Y$_3$Cu [Pnma] was studied in r²SCAN, where its formation energy from the elements equals -0.1 eV atom⁻¹.
Within r²SCAN, a (10$\bar{1}$1)-oriented Y$_2$CoRu$_3$ surface [R$\bar{3}$m] is found to have an E$_{surf}$ of 1.9 J m⁻².